DFT results

[LAK on r2SCAN geometries] amorphous oxide of In and Zn in the atomic ratio 1:1, Zn atom (bonded to 4 O; 3.98 Å from the defect) at an O vacancy (charge 0; the missing O was bonded to 2 In and 2 Zn; nearest metals Zn at 1.6 Å, In at 2.0 Å, Zn at 2.1 Å, In at 2.3 Å and Zn at 3.4 Å) (remark: such values missed their lab check; a learned potential made the glass; it may ionize in a larger cell): quadrupole coupling C_Q of ⁶⁷Zn = -24.4 MHz
[r2SCAN+rVV10//rev-vdW-DF2] solid V(acac)2O, molecular crystal, space group P-1, 2 formula units per primitive cell (remark: the same calculation in rev-vdW-DF2 missed its lab check on differences between like compounds; melting and decomposition are ignored): log10 of the vapor pressure in Pa (25 °C) = -7.9, log10 of the vapor pressure in Pa (125 °C) = -1.4, log10 of the vapor pressure in Pa (175 °C) = 0.7, log10 of the vapor pressure in Pa (225 °C) = 2.4, sublimation temperature at a vapor pressure of 1 Torr = 488 K